First-principles data

Within HISS + one-dimensional multiphonon theory with HSE06 coupling, C_i–Au_Si in diamond cubic silicon (space group Fd-3m, cubic) (total magnetization (μB): 1 for q = 0, 0 for q = -1) (remark: the spin is unsure; the same atoms are lower as another defect; may be a broken-symmetry spin state; from an extrapolated curve; other routes probably dominate; such values missed their lab check badly, and real capture can be far faster) is found to have a σn(T = 300 K) for direct multiphonon capture of an electron at a defect of charge 0 of 1.7e-24 cm².
the wet-etch step in which aqueous HF2⁻ and NH4⁺ together break the In-O bond of the In2O3 model In(OH)2(H2O)-OIn(OH)2(H2O) (3 additional explicit water molecules, 1 M preassociated etchant, incoming ligand binds to the metal first) was studied in ωB97M-V/C-PCM//B3LYP-D4 (remark: this method missed its lab check; includes the metal's uptake of water; the metal may hold too few waters; forms with a further bridge, which can be much lower, were left out), where its Gibbs free energy of the reactant complex relative to the separated reactants at 25 °C equals -101.1 kJ/mol, its free energy of intermediate 1 (bond not yet cleaved, new ligand other than water bound to the metal) at 25 °C with respect to the separated reactants equals -119.3 kJ/mol, its Gibbs energy of the In–F bond-forming transition state (TS2) at 25 °C measured from the reactants at infinite separation equals -85.2 kJ/mol, its ΔG(separated reactants → Int2) at 25 °C, with the bond still intact and a new ligand other than water on the metal equals -128.6 kJ/mol and its Gibbs free energy of TS3 (In-O bond cleavage) relative to the separated reactants at 25 °C equals -87.4 kJ/mol.
Within r2SCAN meta-GGA, Ga_Zr–C_O in m-zirconia (q = -3, 4-fold coordinated O site, host O–Zr bond lengths 2.15–2.27 Å) (remark: such values missed their lab check) is found to have a defect-induced change in the 1s binding energy of one oxygen atom 3.1 Å from the center of the defect (initial-state model, relative to the perfect crystal) of -0.47 eV, a defect-induced change in the 1s binding energy of one oxygen atom 3.3 Å from the center of the defect (initial-state model, relative to the perfect crystal) of -0.53 eV, an O 1s binding energy shift from the defect-free crystal in the initial-state approximation, for one atom 3.5 Å from the defect centre (lower value of 2 site types at this distance) of -0.62 eV, an initial-state O 1s core-level binding energy shift relative to the pristine crystal for an atom 3.5 Å from the defect center (higher value of 2 inequivalent site types at that distance) of -0.54 eV, a defect-induced change in the 1s binding energy of one oxygen atom 3.7 Å from the center of the defect (initial-state model, relative to the perfect crystal) of -0.52 eV and a defect-induced change in the 1s binding energy of one oxygen atom 5.0 Å from the center of the defect (initial-state model, relative to the perfect crystal) of -0.67 eV.
Within optB88-vdW//rev-vdW-DF2, the reaction SiH3N(CH3)2* → SiH2N(CH3)2* + H* on Si-terminated PtSi(011) (axes b < a < c) precovered with 3.8 CH2CHCH2 per nm² (1.58 nm² cell) (remark: the same calculation in rev-vdW-DF2 missed its lab check on clean surfaces' barriers; any barrier to entering the layer is left out) is found to have an apparent activation energy relative to the gas-phase reactant of -0.18 eV.
Within RPBE on rescaled r2SCAN geometries, a free-standing 1.47 nm diameter [100] nanowire of titanium disilicide (space group Cmcm, orthorhombic) (42-atom Ti14Si28 repeat unit) (remark: this method missed its lab check on elements' work functions) is found to have a work function Φ of 4.15 eV.
the VOF2(OH)2²⁻ ion in water solution (trigonal-bipyramidal (TBPY-5), S = ½ doublet) was studied in ωB97M-V/SMD//B3LYP-D4 with 12 explicit outer waters, where its total outer-water charge (IAO) equals -0.59 e.
The adsorbed product of the step O-Sb(OEt)2* + Se(SiMe3)2 → O-Sb(OEt)(Se(SiMe3))* + SiMe3(OEt) (earlier: Sb(OEt)3 binds at O-H and loses OEt as EtOH) on α-cristobalite SiO2(101) surface with 4.9 single silanol groups per nm² (adsorbed at an areal density of 0.61/nm²) was studied in r2SCAN on r2SCAN+rVV10 geometries (remark: the product may have lower forms), where its vacuum level with the adsorbate relative to that of the adsorbate-free surface equals -0.45 eV.
Within ωB97X-D3(BJ), the transition state of the gas-phase protolysis Ir(acac)(cod) + (CH3)2NNH2 → Ir(CH3N(CH3)NH)(cod) + Hacac (singlet path; Hacac: acetylacetone (enol), acac: acetylacetonate, cod: 1,5-cyclooctadiene) is found to have a length of the forming H–O bond of 0.99 Å and a H–O Mayer bond order (forming bond) of 0.82.
The reaction Si-N + HBr → Si-Br + H-N of one molecule with one Si-N bond in amorphous Si4O5N2 (at one 1.73 Å bond picked as typical, with the attacked Si bonded to 3 O and 1 N, and the leaving N to 3 Si at angles of 111° and 117° to the bond, in the product) was studied in r2SCAN+rVV10 (remark: a learned potential made the glass; the attacked bond doesn't fully break), where its Bader charge on Si at the site of attack equals 3.10 e, its leaving N Bader charge equals -1.98 e, its Bader charge of the bromine from the molecule equals -0.64 e and its net atomic charge of the transferred H from Bader analysis equals 0.44 e.
An O atom (neighbours Ga at 1.80 Å (which has 4 O), Zn at 1.92 Å (4 O), Zn at 1.93 Å (5 O)) in amorphous Ga-Zn oxide (Ga:Zn = 2:1) (defect-free, quenched sample 2, 1 eV broadening, energy scale calibrated to ZnO's measured peak) was studied in LAK with a full core hole on r2SCAN geometries (remark: not checked against measurements; a learned potential made the glass), where its O K-edge absorption cross section at the 1st of 2 peaks equals 0.97 Mb and its peak absorption cross section at the oxygen K edge (2nd peak out of 2) equals 0.36 Mb.
Within HSE06 (partly with r2SCAN force constants) + T-matrix and Boltzmann transport, the Y_B defect in zinc-blende boron arsenide (defect charge +2, Y in a relaxed off-site position, scattering by free carriers excluded) (remark: the same calculation in r2SCAN missed its lab check on dopants that give free carriers; rough, as it's largely extrapolated to long waves; rough, as its electronic state depends on the k-points; the force constants are rough) is found to have a lattice part of the thermal conductivity at 300 K with 1 × 10²¹ defects per cm³ of 23.9 W m-1 K-1.
Within optB88-vdW//rev-vdW-DF2, Ru(Me-amd)(CO) adsorbed on Ru(10-15) precovered with 11.8 O per nm² (1.35 nm² cell, Me-amd: N,N'-dimethylacetamidinate) (remark: the same calculation in rev-vdW-DF2 missed its lab check on clean surfaces; the search may have missed a lower arrangement of the layer; it binds differently on the clean surface) is found to have an E_ads − E_ads(clean surface), positive if weaker of 2.18 eV.